compound & case & method & remark & effective two-electron correlation energy (U_eff) [eV] \\
\hline
self-trapped holes (a peroxide at charge +2) in amorphous InGaZnO4 (cooled at 3 K/ps) & on atoms within a few Å of an O site at the top of the valence band, originally bonded to Ga at 1.82 Å, Zn at 1.98 Å, Zn at 2.02 Å, Zn at 2.11 Å & DFT-HSE06 & a learned potential made the glass; not checked against measurements, and a related check on crystals missed; a single hole may be bound too weakly; one site in one model & -0.62 \\